First-principles data

GaAl3N3P in Cm, -1.5% biaxial strain in the (010) plane
functional: DFT-HSE06
calculated band gap Eg: 1.00 eV

CaGe in Cmcm, +3% biaxial strain in the (001) plane, other dimensions held
functional: DFT-r2SCAN
calculated band gap Eg: 0.00 eV

SiCl3 in R-3
functional: HSE06+D3
calculated band gap Eg: 6.40 eV

CsNaOsO4 in I-4, -0.5% biaxial strain in the (100) plane
functional: DFT-HSE06
calculated band gap Eg: 2.56 eV